First-principles data

According to PBEsol, Mg2SnGeO6 (R3) has a conduction-band effective mass of 0.30 m₀. At the r²SCAN+D4 level, In3GaSe4 (Pm) shows a conduction-band effective mass of 0.11 m₀. At the PBE+D3(BJ) level, a sheet of BiSbSe2I2 (P21/m) (1 layer) shows a conduction-band effective mass of 0.27 m₀. At the PBE+D3(BJ) level, a two-dimensional structure of 2H-SnS₂ (P3̄m1, no. 164) (2 layers) shows a conduction-band effective mass of 0.39 m₀. At the revPBE+D3(BJ) level, Li₂N₂S₃O₃ (C2, no. 5) (remark: doubtful) shows a conduction-band effective mass of 1.20 m₀. According to GLLB-SC, a two-dimensional structure of ordered MoSe₀.₅S₁.₅ has a conduction-band effective mass of 0.48 m₀. At the PBEsol level, Se₂SiO₆ (P2₁/c, no. 14) (remark: doubtful) shows a conduction-band effective mass of 1.14 m₀. According to r2SCAN, ordered Sb₂Se₀.₇₅S₂.₂₅ (Pm, no. 6) has a conduction-band effective mass of 0.44 m₀.